First-principles data

Within HSE06-D3(BJ)//r2SCAN+rVV10, the ligand transfer F* + SiHCl(CH3)2 → Cl* + SiHF(CH3)2, which hands Cl to a top Si atom (originally bonded to 3 N and 1 F) on β-Si3N4(0001) with 6.0 F and 6.0 NH per nm² (1.50 nm² cell) (remark: r2SCAN+rVV10 missed its lab check on barriers) is found to have an activation barrier (from the adsorbed state) of 2.33 eV, a transition-state energy (relative to the separated reactants) of 1.74 eV, a reverse barrier (from the adsorbed products) of 2.05 eV and an overall barrier (largest rise from any state to a later one, desorption included) of 2.33 eV.
The etch step (*O)2SiCl2 + HCl(g) + H2O(g) → (*O)SiCl3 + *OH + H2O(g) (HCl breaking the Si-O back bond, with H2O as the proton's relay; once the site has reacted with 1 HCl) on amorphous SiO2 surface with a coverage of 4.1 OH/nm² (at the silicon atom that originally has 1.60 and 1.61 Å Si-O bonds and 2.02 and 2.04 Å Si-Cl bonds, losing the 1.61 Å bond, 1.45 nm² per cell) was studied in RPBE//r2SCAN+rVV10 (remark: r2SCAN+rVV10 missed its lab check on barriers; a proton is already shared or passed in the adsorbed state; one patch of a glass that a learned potential made; one site of one small amorphous model; the surface is metastable, as it has a lower form), where its activation barrier (from the adsorbed state) equals 1.20 eV and its overall barrier (largest rise from any state to a later one, desorption included) equals 1.20 eV.
Within RPBE//r2SCAN+rVV10, the etch step (*Si)2(*SiCl)SiCl + CF3(g) → (*Si)(*SiCl)SiCl(CF3) + *Si• (CF3• breaking the Si-Si back bond) on chlorine-passivated Si(100)-2×1 surface with one chlorine atom on each dimer atom (A_cell = 1.18 nm²) (remark: r2SCAN+rVV10 missed its lab check on barriers; a higher saddle may lie on the way; a lower path may exist; semilocal DFT tends to lower or remove radicals' barriers) is found to have an activation barrier (from the adsorbed state) of 1.77 eV, a transition-state energy (relative to the separated reactants) of 1.84 eV, a reverse barrier of 0.90 eV and an overall barrier (largest rise from any state to a later one) of 1.84 eV.
The etch step (*Ge)2(*GeBr)GeBr + H2O(g) → (*Ge)2GeBr(OH) + *GeHBr (H2O breaking the Ge-Ge dimer bond) on bromine-passivated Ge(100)-2×1 surface with one bromine atom on each dimer atom (A_cell = 1.28 nm²) was studied in RPBE//r2SCAN+rVV10 (remark: r2SCAN+rVV10 missed its lab check on barriers), where its activation barrier (from the adsorbed state) equals 2.04 eV, its transition-state energy (relative to the separated reactants) equals 2.20 eV, its reverse barrier equals 0.24 eV and its overall barrier (largest rise from any state to a later one) equals 2.20 eV.